Computed values

r2SCAN predicts that CuInSiO4 (I-4) has a calculated energy band gap of 0.00 eV. r2SCAN+rVV10 predicts that ZrCu3Hg5 (I4mm) has a calculated energy band gap of 0.00 eV.